| Compound | Functional | Intrinsic activation energy of the surface step, from the adsorbed reactant [eV] |
|---|---|---|
| loss of one O atom from adsorbed CH3O to the Ru(10-11) surface, leaving CH3* and O* | RPBE//rev-vdW-DF2 | 1.33 |